Formula	Space group	System	Theory	Remark	Result
Hf0.5Zr0.5O2 (polar orthorhombic, No. 29) doped with Y and Ta on 3.12% and 3.12% of the cation sites respectively	-	zero stress, single Hf15Zr15YTaO64 SQS, single domain, axis 1 ∥ long axis, axis 3 ∥ P (fluorite reference)	DFT (PBEsol)	not checked against measurements	stiffness coefficient C11 370 GPa; stiffness coefficient C22 384 GPa; stiffness coefficient C33 371 GPa; stiffness coefficient C23 128 GPa; stiffness coefficient C13 113 GPa; stiffness coefficient C12 147 GPa
scission of chemisorbed CH3C(C)O into adsorbed CH3CC and adsorbed O on CsCl-type RuSi(110) with Ru/Si termination	-	-	harmonic transition-state theory on optB88-vdW//rev-vdW-DF2	the same calculation in rev-vdW-DF2 missed its lab check on barriers; the barrier may be far too high, as the path may not begin at the reactant's lowest pose	base-10 logarithm of the forward reaction rate constant in s⁻¹ at 200 °C 4.3; base-10 logarithm of the forward reaction rate constant in s⁻¹ at 300 °C 5.9; base-10 logarithm of the forward reaction rate constant in s⁻¹ at 400 °C 7.0; base-10 logarithm of the per-site reverse rate constant in s⁻¹ at 300 °C and unit coverages 5.7
aminated monoclinic HfO2(001), with 3.8 bridging NH2 and 3.8 bridging OH per nm²	-	etch step HBr(g) → Br (on 1 Hf) + H (on 1 O) (HBr splitting its H-Br bond, starting over Hf and O), 1.06 nm² cell	HSE06-D3(BJ)//r2SCAN+rVV10	not checked against measurements; the surface is metastable, as it has a lower form	energy of the product relative to the separated reactants -1.64 eV
Ge	-	O_i-O_i, at the measured lattice, charge 0, Cs symmetry, local vibrational mode: the 3rd highest of 4, shared by the defect's O and O	r2SCAN meta-GGA	-	fractional contribution of one of the defect's two oxygen atoms to the kinetic energy of the mode 0.46; fractional contribution to the mode's kinetic energy from the defect's other oxygen atom 0.29; fractional contribution to the mode kinetic energy from a Ge neighbour 1.77 Å away from the O of the defect 0.14; squared amplitude of the normalised mass-weighted eigenvector on a Ge atom 1.80 Å from the defect O, larger of 2 such values 0.07; mode KE fraction on one Ge at 1.80 Å from defect O (lower of 2 values) 0.04; angle between ⟨111⟩ and the displacement of one of the two O atoms in the defect 9 degrees
Ru	P63/mmc	randomly placed Al atoms on Ru sites, 3.1 per 100 lattice sites	DFT (PBEsol)	-	density 12.4 g cm⁻³; (V − V_perfect)/V_perfect at equal number of lattice sites (uncertainty ≥ 0.5 pp) 0.1 %
a-InGaZnO4 at a low density of 5.24 g/cm³	-	In atom (with a share of the trapped electrons; neighbours O at 2.06, 2.21, 2.23, 2.31 and 2.33 Å; nearest metal In at 2.74 Å; 2.71 Å from the defect) at interstitial H (charge -1; as a hydroxyl; nearest metals Zn at 2.6 Å, In at 2.7 Å, In at 2.7 Å, Ga at 3.0 Å and Ga at 3.3 Å)	r2SCAN ΔSCF	not checked against measurements; a learned potential made the glass; metals trap two of the electrons, and in HSE06 such forms are almost never as stable as charge +1; includes a lasting rearrangement of the glass; without the cell's charged background, about 0.2 eV higher per unit of positive charge	ΔE_B(In 3d) with respect to the pristine-film In average -0.42 eV
reaction Mo(CH2CHCH2)Cp(CO)2* + O* → Mo(CH2CCH2)Cp(CO)2* + OH* on Mo(321)	-	-	harmonic transition-state theory on RPBE//rev-vdW-DF2	the barrier may be far too high, as the path may not begin at the reactant's lowest pose; only an estimate, as no saddle converged	log10 k_fwd (s⁻¹ per site, unit coverages) at 200 °C -1.3; log10 k_fwd (s⁻¹ per site, unit coverages) at 300 °C 1.4; log10 k_fwd (s⁻¹ per site, unit coverages) at 400 °C 3.3; base-10 logarithm of the per-site reverse rate constant in s⁻¹ at 300 °C and unit coverages 2.0
a-SiO2 (4.1 OH/nm²)	-	reaction [C5H9O2]* + Ru(tmm)(CO)3 → [C5H9O2]Ru(tmm)(CO)2* + CO (Ru(tmm)(CO)3 = tricarbonyl(trimethylenemethane)ruthenium) at a full inhibitor layer of pivalic acid (bound by tBuCOOH + OH* → C5H9O2* + H2O; 2.8 per nm²), less one molecule per cell,, lateral cell area: 1.45 nm²	ωB97M-V//r2SCAN+rVV10	not checked against measurements; an unconfirmed saddle; one patch of a glass that a learned potential made; the slab has a lower form	E_TS relative to the separated reactants 0.89 eV; activation energy E_a referenced to the adsorbed state 1.65 eV
TiO2 (rutile phase, 8-f.u. supercell, 1 Ti replaced with Hf)	-	(110) film clamped to the lattice of IrO2, space group Imm2, the ideal rutile cell's axes a ≤ b, single domain at 0 K and fixed strain	r2SCAN+rVV10 with its own Born charges and ε∞	this method missed its lab check; functionals give different space groups; for one orientation of the dopants; the cell is polar, so this may be a frozen ferroelectric's response; undoped rutile TiO2 comes out much too soft	total (electronic + ionic) dielectric constant along a 347; static permittivity in the b direction 347; c-axis static κ 117
TaCp(CO)4 adsorbed on Si-terminated TaSi2(10-12)	-	-	rev-vdW-DF2	the surface itself rearranges	zero-point energy change on adsorption (ΔZPE) -0.04 eV; net charge of the adsorbed species by Bader analysis -1.56 e; adsorbate-induced work function change, one adsorbate per 2.04 nm² -0.53 eV; ω_max of the adsorbate (harmonic) 3161 1/cm
Si dangling bond (backed by two Si and one O) near the interface of SiO2 on Si(001) (model 3)	-	0.7 Å into the Si from interface 2, total charge 0, reaction: Si• + H2 → Si-H + H	r2SCAN + harmonic transition-state theory	one path at one site in one model; the released atom ends up bonded, not free; only H's modes are counted; no tunnelling; the same calculation in HSE06 missed its lab check	ratio of forward rate constants for H and D, k_f(H)/k_f(D), at 125 °C 4.7; ratio of forward rate constants for H and D, k_f(H)/k_f(D), at 400 °C 2.9; k_r,H/k_r,D at 125 °C 3.7; k_r,H/k_r,D at 400 °C 2.2
*NH3 + *I → *NH2 + *HI step over N-terminated ε-phase TaN(10-11)	-	-	harmonic transition-state theory on rev-vdW-DF2	this method missed its lab check on barriers	log10 k_fwd (s⁻¹ per site, unit coverages) at 200 °C -9.6; log10 k_fwd (s⁻¹ per site, unit coverages) at 300 °C -5.8; log10 k_fwd (s⁻¹ per site, unit coverages) at 400 °C -3.1; base-10 logarithm of the per-site reverse rate constant in s⁻¹ at 300 °C and unit coverages 4.7
gas-phase reaction Ru(acac)2(CO) + SiH3OH → RuH(OSiH3)(acac)2(CO)	-	second reactant: a molecular model of a lone silanol, in its smallest model; surface modeled: silica; acac: acetylacetonate	ωB97X-D3(BJ)	the product's new H bridges the metal and a ligand's carbon; a species has a lower, rearranged form	Δ_rS(298 K, 1 bar) -175.8 J/(mol K); change in zero-point energy on reaction 0.7 kJ/mol
the gas-phase reaction Sr(NH2)2 → Sr(NH2) + NH2	-	-	PBE0-D3(BJ)	-	Sr-N bond distance to the departing ligand in the reactant complex 2.286 Å; total Wiberg-Mayer bond order to the leaving ligand 0.42; relaxed force constant of the bond that breaks 159 N/m; Bader fragment charge of the leaving ligand before dissociation -0.80 e; vertical bond dissociation energy, electronic energy only 299 kJ/mol
the reaction Rh(CH2CHCH2)3* + O* → Rh(CH2CHCH2)2(CH2CHCH)* + OH* on Rh(211)	-	-	optB88-vdW//rev-vdW-DF2	the same calculation in rev-vdW-DF2 missed its lab check	activation barrier from reactants adsorbed at infinite separation 1.26 eV
the gas-phase reaction SnCl3(NSi2H6) → SnCl3 + NSi2H6	-	NSi2H6: disilylamido	PBE0-D3(BJ)	not checked against measurements	BDE_298 309.8 kJ/mol; ΔS_rxn at 298 K and 1 bar 195 J/(mol K)